Simulation summary

* ScAl [Pm-3m], Ag dissolved, rich limits set by the pure elements or spontaneous vacancies, ignoring other compounds: optB86b-vdW on r2SCAN geometries (remark: the same calculation in r2SCAN missed its lab check; this route is in doubt) Sc-rich equilibrium activation enthalpy of diffusion via V_Sc, with its most stable site as the zero of energy 4.03 eV, Q (V_Al mechanism, equilibrium, Sc-rich, from the most stable site) 2.96 eV, Q (V_Sc mechanism, equilibrium, Al-rich, from the most stable site) 1.64 eV, Al-rich equilibrium activation enthalpy of diffusion via V_Al, with its most stable site as the zero of energy 4.37 eV